Crystal, Space group, Theory, Incompressibility [GPa]
Hf1 Sn1 Ti1 W1, "P4mm, #99", PET-OMat-S (machine-learned potential), 136
Ag2 Bi1 Cs1, "Pmmn, #59", HSE06, 19
Ag1 Al3 As2 Te2, "P-4m2, #115", PET-OMAD-S (machine-learned potential), 57
F6 In1 Na1 Zr1, "P312, #149", HISS, 20
Al5 Pt1, "C2/m, #12", EAM (force field), 111
Co1 Ti1 Zn1, "Cmcm, #63", PBEsol, 168
As1 Ga4 In2 N1 P4, "P1, #1", MACE-MPA-0+D3(BJ) (machine-learned potential), 78
ordered ScSi0.5Ge0.5, "Amm2, #38", PET-OMAD-S (machine-learned potential), 98
Fe4 Mg1 Ti1, "F-43m, #216", PET-OMat-S (machine-learned potential), 112
Cu1 La1 Mg1 Zn1, "F-43m, #216", PBEsol, 63
Al2 Au3, "I4/mmm, #139", PBEsol, 140
Al1 Cd1 Ir1 Ti1, "F-43m, #216", PET-OMat-S (machine-learned potential), 153
Ca1 S2 Sn1, "P4/mmm, #123", PET-MAD-S 1.6 (machine-learned potential), 58
ordered Ga0.75Al0.25As0.5Sb0.5, "Pmm2, #25", MACE-MPA-0 (machine-learned potential), 53
ordered Cd0.25Hg0.25Zn0.5S, "P-42m, #111", PBEsol, 69
C3 Mo1 Ta2 V3, "P3m1, #156", PBEsol, 252
In1 Mg1 N1 O1, "Pmc21, #26", PBEsol, 119
TaNi2, Immm, r²SCAN, 232
Ag1 Rb1 Se1, "P4/nmm, #129", PBEsol, 27
Mo1 Si8 Ti1 W2, "Pmmm, #47", PET-OMat-S (machine-learned potential), 188
Cs1 H1 I1 Rb3 Te1, "Imm2, #44", PET-MAD-S 1.6+D3(BJ) (machine-learned potential), 13
ordered Cd0.25Hg0.25Zn0.5Te, "P-42m, #111", PBEsol, 46
SrPbSO6, P312, LDA, 110
Cd2Sn2SeTe3, R3m, MACE-MPA-0 (machine-learned potential), 38